We ran RPBE//r2SCAN+rVV10 on the reaction Bi (adatom) + P (top layer) → Bi (top layer) + P (adatom) (an adatom's exchange into the top layer) on clean (110)-oriented GaP surface (1.25 nm² slab cell) (remark: not checked against measurements; a lower path may exist) and found that its barrier height is 1.79 eV and its reverse activation barrier E_a(rev) is 0.70 eV.

When (La, Al) co-substituted perovskite SrTiO3 (1 La on Sr sites and 1 Al on Ti sites per 4 formula units) (energetically most favorable arrangement found, (001) epilayer at +3% biaxial strain, P1 space group, pseudocubic frame with a ≤ b) is calculated with PBEsol on r2SCAN+rVV10 geometries (remark: not checked against measurements; for one orientation of the dopants), the mean Born dynamical charge of strontium in the a direction is 2.60 e, the mean strontium dynamical effective charge along the b axis is 2.61 e, the ⟨Z*_cc⟩ of Sr is 2.56 e, the mean Born dynamical charge of lanthanum in the a direction is 4.28 e, the mean lanthanum dynamical effective charge along the b axis is 4.29 e and the ⟨Z*_cc⟩ of La is 4.08 e.

When *HCOOH → *COOH + *H on Mo(110) predosed with chlorine to 5.3 atoms nm⁻² (simulation cell of 1.12 nm² in the surface plane) is calculated with optB88-vdW//rev-vdW-DF2 (remark: the same calculation in rev-vdW-DF2 missed its lab check on clean surfaces' barriers; the layer rearranges into a higher form than its reference, and a lower one may exist; the barrier may be too high, as the path starts above the reactants' lowest state), the forward barrier E_a,fwd, referenced to the adsorbed reactant is 0.42 eV.

We ran a mean-field microkinetic model on optB88-vdW//rev-vdW-DF2 (worse than guessing on published processes) on thermal ALD of RhSi on Si-terminated MnP-type RhSi(011) (axes b < a < c) from RhCp(CO)2, then SiHCl3, then H2 (doses: 10 Pa for 2 s then 100 Pa for 10 s then 100 Pa for 10 s, with 5 s purges) (remark: this model missed its lab check; the model has no sink for the precursor's carbon, so any that stays limits growth; some by-products' volatility is assumed) and found that its T_low of the atomic layer deposition window, scanned from 50 to 400 °C is 250 °C.

When the reaction O-SiH3* + N2O → O-SiH2(OH)* + N2 (oxidant's insertion; following O-H* + SiH3(NiPr2) → O-SiH3* + HNiPr2; the grafted Si is bonded to one O of the surface) on α-cristobalite SiO2(101) terminated by 4.9 non-geminal single silanol groups per nm² (1.63 nm² slab cell) is calculated with HSE06-D3(BJ)//r2SCAN+rVV10 (remark: not checked against measurements), the E_a (relative to the adsorbed state) is 2.20 eV, the saddle-point energy relative to the separated reactants is 1.92 eV, the activation energy of the reverse reaction starting from the adsorbed products is 6.24 eV and the overall activation energy, largest rise from any state to a later one, with desorption included is 2.20 eV.

We ran PBEsol + defect scattering theory on cubic Al1 Zr3 [Pm-3m, #221] (remark: not checked against measurements) and found that its off-stoichiometry residual resistivity coefficient per at.% Zr excess, for Zr atoms occupying Al sites at low defect concentration is 13.6 uOhm cm and its off-stoichiometry residual resistivity coefficient per at.% Al excess, for Al atoms occupying Zr sites at low defect concentration is 31.5 uOhm cm.

We ran transition-state theory on r2SCAN+rVV10 on tricarbonyl(trimethylenemethane)ruthenium adsorbed on a full inhibitor layer of butylphosphonic acid (bound by BuPO3H2 → PC4H10O3* + ½ H2; 5.7 per nm²) on pristine Ru(0001) (1.57 nm² periodic slab, gas held at 10 Pa) (remark: not checked against measurements; the reference layer relaxed to a lower form; with estimated vibrations) and found that its log10 θ_eq of the intact molecule at 250 °C, neglecting reactions is -9.6.

When the recoil ejection of Si from the surface of Si(111) with a monolayer of H in on-top sites (one per top-layer Si) (kick along the outward normal to the Si atom, which has 4 Si-Si bonds to the surface and lies 2.26 Å below the highest atom, 1.15 nm² cell at 0 K) is calculated with DFT (r2SCAN) (remark: this method missed its lab check on differences between elements' cohesive energies), the single-point removal energy of neutral Si with no geometry optimization is 9.27 eV.

We ran spin-polarized r2SCAN+rVV10 on geometries relaxed without spin on a shorted thin-film capacitor of wurtzite-structured Al0.67Sc0.33N(0001) with Al-terminated IrAl(001) as top and bottom electrodes (8 cation layers thick, ordered alloy with zigzag minority-cation chains, CsCl-type IrAl strained to match the film, abrupt interfaces, single domain) (remark: the same calculation in r2SCAN+rVV10 missed its lab check; the electrode is strained by up to 5.7%; includes any change in the interface's bonding) and found that its n-type SBH difference between polarization states (away from minus toward the electrode) is -1.28 eV.

When the removal of one surface atom as AlF3(g) on F adsorbed on clean Al(111), coverage 10.9 nm⁻² (lateral cell area of 0.83 nm²) is calculated with RPBE//r2SCAN+rVV10 (remark: not checked against measurements; a rebuilt layer, which a real surface needn't reach; an upper bound), the energy cost of removal at the easiest site found, with any ligands abstracted from the surface is 0.99 eV.

When a Ga atom (neighbours O at 1.87, 1.91 and 1.95 Å; nearest metal Ga at 3.17 Å; 1.51 Å from the defect) with the most spin in its sphere at an O vacancy (charge +1; the missing O was bonded to 2 Ga and 1 Zn; nearest metals Ga at 1.5 Å, Zn at 2.3 Å, Ga at 2.4 Å, Ga at 3.0 Å and Ga at 3.1 Å) in amorphous gallium-zinc oxide (2:1 Ga:Zn) is calculated with LAK on r2SCAN geometries (remark: not checked against measurements; a learned potential made the glass; the isotropic part lacks core polarization; this form is never the stable one in HSE06), the ⁶⁹Ga Fermi-contact hyperfine constant is 3253 MHz, the smallest-magnitude principal value of the ⁶⁹Ga hyperfine tensor is 3179 MHz, the principal value of A(⁶⁹Ga) with the second-largest magnitude is 3180 MHz and the largest-magnitude ⁶⁹Ga A-tensor principal component is 3402 MHz.

When substitutional C on the N site in h-BN [P63/mmc, #194] (at the measured lattice, charge 0, spin 1/2, about D3h symmetry, nucleus: N with 3 B at 1.45 Å, 3.61 Å from the atom with the most spin, mean of 6 alike) is calculated with PBEsol on HSE06 geometries, the isotropic ¹⁴N hfcc is 0.36 MHz, the dipolar hyperfine coupling T of ¹⁴N (A∥ = A_iso + 2T) is 0.35 MHz, the ¹⁴N quadrupole coupling constant e²qQ/h is 0.16 MHz and the Voronoi spin population of the atom is 0.005 electrons.

When the gas-phase reaction POF3 → PF3 + O is calculated with optB88-vdW//PBE0-D3(BJ) (remark: not checked against measurements), the heat of reaction, ΔH, at 298 K is 543.0 kJ mol⁻¹.

When an intermediate species in the vapor-phase ligand exchange of Ga(C2H5)3 with AlH3 producing GaH(C2H5)2 and AlH2(C2H5) (spin singlet, original and newly formed bonds coexisting) is calculated with ωB97M-V//ωB97X-D3(BJ) (remark: not checked against measurements), the enthalpy relative to the separated reactants at 298 K is -100.6 kJ mol⁻¹.

We ran rev-vdW-DF2//r2SCAN+rVV10 on the reaction O-H* + TiCl4 → O-TiCl3* + HCl (first ligand exchange) on hydroxylated wurtzite ZnO(10-10), with 3.0 terminal OH, 3.0 bridging OH and 3.0 H2O per nm² (1.34 nm² slab cell) (remark: not checked against measurements; other bonds change too) and found that its E_ads before reaction (negative = bound) is -1.17 eV, its ΔE_rxn from the separated reactants to the separated products is -0.64 eV, its energy of reaction from isolated reactants to adsorbed products, before any product desorbs is -1.04 eV and its energy of desorption of the gaseous product is 0.40 eV.

When an ordered monolayer of the carboxylic acid C19H38O2 (R-COOH → RCOO* + H*, R = octadecyl, H* on a surface anion) on bare monoclinic ZrO2(-111) substrate (4.51 molecules/nm², 2 per cell) is calculated with optB88-vdW on rev-vdW-DF2 geometries (remark: not checked against measurements), the ΔE_rxn per molecule (vs uncoated surface + gas, negative if favourable) is -4.11 eV.

We ran rev-vdW-DF2 on an ordered monolayer of the sulfonic acid C4H10O3S (R-SO3H → RSO3* + ½ H2, R = butyl) on clean cobalt (0001) surface (4.76 molecules/nm², 1 per cell) and found that its number of gauche defects in the tails is 0 per cell, its average number of bonds between adsorbate and surface, N_b is 2 per molecule and its average O–Co bond length (molecule–surface) is 2.00 Å.

When an O atom (bonded to 1 In, 2 Ga and 1 Zn; 3.15 Å from the defect) at an O vacancy holding one H (charge +1; as H on metal; the missing O was bonded to 2 In and 1 Ga; nearest metals Ga at 1.9 Å, In at 2.1 Å, In at 2.7 Å, In at 3.5 Å and In at 3.6 Å) in amorphous InGaZnO4 is calculated with HSE06 on r2SCAN geometries (remark: such values missed their lab check; a learned potential made the glass), the C_Q(¹⁷O) is 4.30 MHz.

We ran LAK on r2SCAN geometries on GaN (hexagonal, P63mc) with 6.25% Si occupancy on the N site (2.7×10²¹ cm⁻³) (periodic neutral impurities, r2SCAN lattice of the undoped host, spin-orbit coupling neglected) (remark: not checked against measurements; the valence band edge is ill-defined) and found that its calculated mean energy of the lowest majority-spin impurity band in the gap (above the valence band edge) is 0.050 eV, its calculated bottom of the lowest majority-spin impurity band in the gap (above the valence band edge) is -0.59 eV, its calculated top of the lowest majority-spin impurity band in the gap (above the valence band edge) is 0.62 eV, its occupancy of the lowest majority-spin impurity band in the band gap is 100 %, its share on Si of the lowest majority-spin impurity band in the gap is 21 % and its share on Si's neighbors of the lowest majority-spin impurity band in the gap is 32 %.

We ran harmonic transition-state theory on r2SCAN+rVV10//rev-vdW-DF2 on the surface reaction HI(ads) → H(ads) + I(ads) on N/Ti-terminated TiN(100) (remark: the same calculation in rev-vdW-DF2 missed its lab check on barriers; the saddle is mainly another motion than the bond's breaking) and found that its log10(k_rev/s⁻¹) at 300 °C, per site at unit coverages is -0.6 and its log10 of the reactive sticking coefficient at 300 °C is 0.0.

When the reaction [Ag(H2O)5]⁺ + C2O4²⁻ ⇌ [Ag(C2O4)(H2O)2]⁻ + 3 H2O in aqueous solution (ligand, in any protonation state: oxalate) is calculated with PBE0-D3(BJ)/SMD//B3LYP-D4 with no outer waters (remark: the same calculation in ωB97M-V/SMD missed its lab check; the method's mean absolute error on like measurements is 8.8 log units; a structure keeps a stray imaginary mode), the log₁₀ K_bind (25 °C) is 7.4.

We ran LAK on r2SCAN geometries on a Ga atom (with a share of the trapped electrons; neighbours O at 1.87, 1.88 and 1.90 Å; nearest metal Ga at 2.57 Å; 1.66 Å from the defect) at an O vacancy (charge 0; the missing O was bonded to 3 Ga; nearest metals Ga at 1.4 Å, Ga at 1.7 Å, Ga at 1.9 Å, Zn at 3.5 Å and Zn at 3.5 Å) in a-In–Ga–Zn–O with cation ratio In:Ga:Zn = 1:3:2 (remark: such values missed their lab check; a learned potential made the glass) and found that its ⁷¹Ga quadrupole coupling C_Q (eQV_zz/h) is -14.1 MHz and its quadrupolar asymmetry is 0.67.

When an adlayer of SiH on Si-terminated IrSi(011) (axes b < a < c) (1.57 nm² cell) is calculated with optB88-vdW//rev-vdW-DF2 (remark: not checked against measurements), the integral formation energy per adsorbate at 0.6 nm⁻², SiH4(g)/H2(g) references is -0.82 eV, the integral formation energy per adsorbate at 2.5 nm⁻², SiH4(g)/H2(g) references is -1.12 eV, the integral formation energy per adsorbate at 5.7 nm⁻², SiH4(g)/H2(g) references is -0.96 eV, the integral formation energy per adsorbate at 6.4 nm⁻², SiH4(g)/H2(g) references is -0.88 eV, the integral formation energy per adsorbate at 7.6 nm⁻², SiH4(g)/H2(g) references is -0.75 eV and the integral formation energy per adsorbate at 12.7 nm⁻², SiH4(g)/H2(g) references is -0.35 eV.

We ran r2SCAN+rVV10 on the polar Pca2₁ phase of HfO2 with 6.25 cat.% Al and 6.25 cat.% Nb ((001) layer strained biaxially by 0%, random alloy modelled by a single Hf28Al2Nb2O64 SQS, no domain walls, long axis as 1 and polarization direction as 3, fluorite taken as the nonpolar reference) (remark: not checked against measurements) and found that its elastic constant C44 is 92 GPa, its elastic constant C55 is 83 GPa and its elastic constant C66 is 125 GPa.

When slip by 1/6[11-2] on (111) in cubic Ga1 P1 [F-43m, #216] (slip between the narrowly spaced planes (glide set), biaxial in-plane strain of −2%) is calculated with HSE06 on r2SCAN geometries (remark: not checked against measurements), the unstable stacking fault energy γ_usf with relaxation only normal to the slip plane is 1562 mJ/m² and the GSFE at full slip (normal relaxation only) is 21.3 mJ/m².

When the gas-phase reaction BFCl2 → BFCl + Cl is calculated with r2SCAN-D4//PBE0-D3(BJ) (remark: not checked against measurements), the bond dissociation enthalpy (BDE) at 298 K is 491.7 kJ mol⁻¹.

When B-substituted wurtzite AlN (8.33% cation-site substitution) ((0001) film, +1% biaxial strain, Al44B4N48 SQS cell, homogeneous polarization switching via the h-BN-like structure) is calculated with DFT (LDA) (remark: not checked against measurements), the barrier height for polarization switching is 324.6 meV per formula unit and the energy difference between the reversed and initial states at fixed dopant positions is 0.0 meV per formula unit.

We ran HSE06-D3(BJ)//r2SCAN+rVV10 on H2 adsorbed on a full inhibitor layer of acetylacetone (enol) (bound by Hacac + OH* → C5H7O2* + H2O; 2.0 per nm²) on amorphous TiO2 with 4.1 OH per nm² (1.46 nm² cell) (remark: r2SCAN+rVV10 missed its lab check on layers' densities and losses; one patch of a glass that a learned potential made) and found that its molecular adsorption energy (negative if bound) is -0.15 eV.

We ran DFT (r2SCAN) on polar orthorhombic (Pca21) Hf0.5Zr0.5O2 with Sn on 6.25% of the cation sites (stress-free, one quasi-random Hf15Zr15Sn2O64 cell) (remark: not checked against measurements) and found that its Hill average of the bulk modulus, K_H is 189 GPa and its G_VRH is 107 GPa.

We ran DFT-PBEsol on InP [F-43m] (in tension along [221], other stresses relaxed) and found that its tensile Cauchy stress σ at a strain of 15% is 10.8 GPa, its tensile Cauchy stress σ at a strain of 17.5% is 11.5 GPa, its tensile Cauchy stress σ at a strain of 20% is 11.8 GPa, its tensile Cauchy stress σ at a strain of 20.6% is 11.8 GPa, its tensile Cauchy stress σ at a strain of 21.2% is 11.7 GPa and its tensile Cauchy stress σ at a strain of 21.9% is 11.5 GPa.

We ran ωB97M-V/SMD//B3LYP-D4 with no outer waters on [Ru(C2H4NO2)(H2O)4]2+ (solvent: water) (octahedral, doublet, ligand bound by 1 O on N and 1 carbonyl O, protonated at amide N; ligand, in any protonation state: acetohydroxamate) and found that its Ru partial atomic charge (IAO) is 1.34 e, its intrinsic atomic orbital charge on the acetohydroxamate ligand is -0.21 e, its average intrinsic atomic orbital (IAO) charge per coordinated water molecule is 0.22 e, its net atomic charge of the most positive H from IAO population analysis is 0.452 e and its Ru spin population is 0.81.

When an Ir interstitial in monoclinic HfO2 (overall spin moment 1 μB when the defect charge is 0, 0 μB when it is -1, metastable arrangement when it is 0) is calculated with hybrid DFT (HSE06) (remark: one charge is never the lowest (negative U); the host also self-traps holes; such barriers missed their lab check, and real ones can be far lower), the Marcus barrier for hole capture in charge state -1 is 1.25 eV.